formula  space group  theory  result
Pb2CdSn2S5  R-3m  PET-OMat-S (machine-learned potential)  elastic constant C44 14.05 GPa; Poisson's ratio (Hill average) 0.424; longitudinal speed of sound in a polycrystal 3.301 km/s; transverse speed of sound in a polycrystal 1.199 km/s; elastic Debye temperature 138.8 K
CSe2  No. 205  rVV10  elastic constant C44 4.57 GPa; Poisson's ratio (Hill average) 0.331
Ta2NbGe2  No. 127  MACE-MPA-0 (machine-learned potential)  elastic constant C44 129.1 GPa; Poisson's ratio (Hill average) 0.267; longitudinal speed of sound in a polycrystal 5.003 km/s; transverse speed of sound in a polycrystal 2.822 km/s; elastic Debye temperature 368.2 K
In6GaP4As3  No. 160  PET-OMAD-S (machine-learned potential)  elastic constant C44 25.85 GPa; Poisson's ratio (Hill average) 0.292; Vickers hardness (empirical estimate) 4.498 GPa; longitudinal speed of sound in a polycrystal 4.465 km/s; transverse speed of sound in a polycrystal 2.421 km/s; elastic Debye temperature 272.0 K
CdSn4Se5  No. 166  PET-OMat-S (machine-learned potential)  elastic constant C44 18.40 GPa; Poisson's ratio (Hill average) 0.358; longitudinal speed of sound in a polycrystal 3.393 km/s; transverse speed of sound in a polycrystal 1.594 km/s; elastic Debye temperature 178.0 K
Ti2Nb3Ru5  No. 123  PET-OMat-S (machine-learned potential)  elastic constant C44 75.61 GPa; Poisson's ratio (Hill average) 0.349; longitudinal speed of sound in a polycrystal 5.789 km/s; transverse speed of sound in a polycrystal 2.789 km/s; elastic Debye temperature 374.6 K
Pt3Cu5  No. 119  EAM (force field)  elastic constant C44 78.26 GPa; Poisson's ratio (Hill average) 0.371; longitudinal speed of sound in a polycrystal 3.862 km/s; transverse speed of sound in a polycrystal 1.747 km/s; elastic Debye temperature 254.0 K
Ni7Cu2  No. 189  MACE-MPA-0 (machine-learned potential)  elastic constant C44 39.34 GPa; Poisson's ratio (Hill average) 0.337; longitudinal speed of sound in a polycrystal 5.415 km/s; transverse speed of sound in a polycrystal 2.687 km/s; elastic Debye temperature 402.1 K
β-O  R-3m  rev-vdW-DF2  elastic constant C44 1.34 GPa; largest spin moment on one atom 0.812 μB; Poisson's ratio (Hill average) 0.331
MoCo4Al5  P4/mmm  HSE06 hybrid DFT  elastic constant C44 153.2 GPa; Poisson's ratio (Hill average) 0.241; longitudinal speed of sound in a polycrystal 7.512 km/s; transverse speed of sound in a polycrystal 4.391 km/s; elastic Debye temperature 635.8 K
Co2Pd2Fe  No. 107  EAM (force field)  elastic constant C44 94.49 GPa; Poisson's ratio (Hill average) 0.365; longitudinal speed of sound in a polycrystal 5.015 km/s; transverse speed of sound in a polycrystal 2.314 km/s; elastic Debye temperature 332.2 K
ordered Hg0.25Zn0.75S0.25Te0.75  No. 160  PET-MAD-S 1.6 (machine-learned potential)  elastic constant C44 19.31 GPa; Poisson's ratio (Hill average) 0.314; longitudinal speed of sound in a polycrystal 3.520 km/s; transverse speed of sound in a polycrystal 1.832 km/s; elastic Debye temperature 201.5 K
V2Mn3CoGe2  R3m  DFT (PBEsol)  elastic constant C44 119.4 GPa; Poisson's ratio (Hill average) 0.290; longitudinal speed of sound in a polycrystal 6.974 km/s; transverse speed of sound in a polycrystal 3.794 km/s; elastic Debye temperature 560.1 K
Nb4Pb3  No. 139  PET-OMat-S (machine-learned potential)  elastic constant C44 17.62 GPa; Poisson's ratio (Hill average) 0.340; longitudinal speed of sound in a polycrystal 3.087 km/s; transverse speed of sound in a polycrystal 1.520 km/s; elastic Debye temperature 180.6 K
Co2PdNi9  No. 123  EAM (force field)  elastic constant C44 107.2 GPa; Poisson's ratio (Hill average) 0.316; longitudinal speed of sound in a polycrystal 5.434 km/s; transverse speed of sound in a polycrystal 2.816 km/s; elastic Debye temperature 418.1 K
ordered In0.5Ga0.25Al0.25Sb  No. 156  DFT (PBEsol)  elastic constant C44 18.94 GPa; Poisson's ratio (Hill average) 0.287; Vickers hardness (empirical estimate) 3.508 GPa; longitudinal speed of sound in a polycrystal 3.822 km/s; transverse speed of sound in a polycrystal 2.091 km/s; elastic Debye temperature 219.2 K